DFT results

With r2SCAN meta-GGA, we obtain for Sr2BaCa3N2Sb2 (Fmmm) an electron effective mass of 0.17 m_0.
Calculations on selenium at the iodine position in PtBr2I2 (Cmmm, no. 65) (1 in 10) with HSE06+D3 yield an a-axis lattice constant of 8.331 Å, a b-axis length of 9.259 Å, a c of 3.930 Å, an avg. dopant–NN distance (2 neighbors) of 2.451 Å and a volume change per atom of -0.255 %.
Calculations on IrCrTi2 (Fm-3m, no. 225) with LAK (remark: doubtful) yield a density of states within about 0.4 eV of the Fermi energy of 0.600 states/eV per atom, a spin polarization near EF of -78.11 % and a maximum local spin moment of 2.171 μ_B.
With DFT-LDA, we obtain for the (101) surface of GaInTe2 (I4/mcm, no. 140) (13.0 Å film) an E_vac − EF of 4.29 eV.